DFT (PBEsol) gives Hf_{Ti} in TiTa5 (P21/m) (1 in 4) a substitution energy of 0.22 eV.

PET-OMat-S (machine-learned potential) predicts that Al_{Co} (8-fold site) in Co5Si3 (P63/mcm) (1 in 20) has a substitution energy of 0.47 eV.

hybrid DFT (HSE06) predicts that Li_{Ga} in V6IrGa (Pm-3) (1 in 4) has a substitution energy of 2.73 eV.

r2SCAN+SOC gives Ge_{C} (site 6 of 6) in Ta2NbSi3C6 (P3m1) (1 in 24) a substitution energy of 3.02 eV.

LAK predicts that Bi substituting for Sb (next to 3 S and 3 Te) in Sb2S2Te (R3m) (1 in 14) (remark: doubtful: it includes the strain energy of another functional's geometry) has a substitution energy of -1.96 eV.

SevenNet-l3i5 (machine-learned potential) gives Zn_{Si} (site 2 of 3) in β′-Mg9Si5 (1 in 10) a substitution energy of 0.05 eV.

hybrid DFT (HSE06) gives Cl_{Se} (site 1 of 2) in SrCa5Se6 (C2/m) (1 in 18) (remark: doubtful: it includes the strain energy of another functional's geometry) a substitution energy of 1.03 eV.

DFT (PBEsol) gives Si_{Al} in La4AgZn2Al (R-3m) (1 in 4) a substitution energy of -0.58 eV.